Calculations on a C atom (bonded to 3 H and N; one of 4 alike) of intact adsorbed SiMe2(NMe2)2 on clean m-ZrO2(-111) (coverage = 0.75/nm2) with PBEsol ΔSCF on r²SCAN+rVV10 geometries (remark: not checked against measurements) yield a C 1s photoemission peak shift on the binding-energy scale, taking C coordinated to 3 H and one N in vapor-phase SiMe2(NMe2)2 as zero of -0.10 eV.